DFT results

WC run on Mg2AuCu3 in R-3m, neutral Au on the Cu site (Au_Cu), under -0.75% of biaxial strain in the (0001) plane ({111} on the underlying cubic axes), 24-atom cell, from the pure elements (remark: doubtful: it includes the strain energy of another functional's geometry) finished: defect formation energy = -0.39 eV
PBE+D3(BJ) run on WVS2Se2 in P3m1, neutral interstitial O (O_i), 24-atom cell, from the pure elements finished: defect formation energy = -0.33 eV